Computed values

Ba2GaSb2 (Ibam) by r2SCAN+rVV10 -> mean atomic volume 36.2 Å3/atom
YPt7Si2 (I4/mmm) by r2SCAN -> Fermi-level density of states g(E$_F$) in the presence of SOC 0.27 per eV per atom, cohesive energy per atom with spin-orbit coupling (SOC) 5.81 eV atom⁻¹
VZnAgO$_4$ (I$\bar{4}$) by r2SCAN -> bulk modulus −V(∂P/∂V) 63.3 GPa
Sn$_3$Zn$_2$Ba$_2$ (Cmcm) by r2SCAN -> ε$_2$^inter(0.5 eV) 29, ε$_2$^inter(0.75 eV) 21, ε$_2$^inter(1 eV) 18, ε$_2$^inter(1.25 eV) 22, ε$_2$^inter(1.5 eV) 27, ε$_2$^inter(2 eV) 25
Ba2Ag4SnGe3 (P-4m2) by r2SCAN -> avg. Bader charge (Ba) 1.28 e, avg. Bader charge (Ag) -0.37 e, avg. Bader charge (Sn) 0.02 e, avg. Bader charge (Ge) -0.36 e
Mg$_5$CaSb$_4$ (P$\bar{3}$m1) by r2SCAN+rVV10 -> stiffness coefficient c$_{11}$ 83.7 GPa, stiffness coefficient c$_{12}$ 37.5 GPa, stiffness coefficient c$_{13}$ 22.7 GPa, stiffness coefficient c$_{33}$ 82.1 GPa, stiffness coefficient c$_{44}$ 21.3 GPa, stiffness coefficient c$_{14}$ -4.3 GPa
Na$_2$GeOSe$_2$ (Cmc2$_1$) by r2SCAN shifted to the HSE06 gap -> n$_a$(589 nm) 2.31, index of refraction along b at a wavelength of 589 nm 1.99, refractive index at 589 nm for light polarized along c 1.95
SnRb$_2$BrCl$_5$ (I4mm) by r2SCAN+rVV10 -> hull distance 4 meV per atom, E$_{coh}$ per atom 3.22 eV atom⁻¹, crystal density 3.50 g cm⁻³, DFT+SOC formation energy -1.755 eV atom⁻¹
ZnNi$_6$Ta (P$\bar{6}$m2) by r2SCAN -> N_5d(E$_F$) of Ta in states/(eV·Ta atom) 0.27, N_3d(E$_F$) of Ni in states/(eV·Ni atom) 0.40, N_3d(E$_F$) of Zn in states/(eV·Zn atom) 0.015
Bi$_4$Ba$_3$O$_{12}$ (Im$\bar{3}$m) by HSE06 -> computed fundamental gap including spin–orbit effects 0.00 eV
NiMo (Cmcm) by r2SCAN -> modulus of the nickel nuclear quadrupole coupling e²Qq/h 2.46 MHz, Ni NQR frequency ν$_{NQR}$ (highest line) 1.27 MHz
InPd$_2$Mg$_3$ (P4/mmm) by r2SCAN -> L* 90, a* value 0.00, CIELAB b* 6, metric chroma C*$_{ab}$ 6
BaMn2Al9 (P6/mmm) by r2SCAN -> L* 79, a* value 0.00, CIELAB b* 3, metric chroma C*$_{ab}$ 3
La$_3$Sb$_2$Te (P$\bar{3}$m1) by r2SCAN+rVV10 -> ε$_2$^inter(0.5 eV) 0.67, ε$_2$^inter(0.75 eV) 0.20, ε$_2$^inter(1 eV) 0.12, ε$_2$^inter(1.25 eV) 0.15, ε$_2$^inter(1.5 eV) 2.2, ε$_2$^inter(2 eV) 7.0
Au$_2$Cu$_6$Rh (Amm2) by r2SCAN -> Cu–Cu nearest-neighbor distance 2.37 Å, shortest Cu–Au bond length 2.59 Å, shortest Rh–Cu bond length 2.61 Å
Ta4WRu3 (I4/mmm) by r2SCAN -> real part of the dielectric constant at a wavelength of 633 nm 17, ε″(633 nm) 29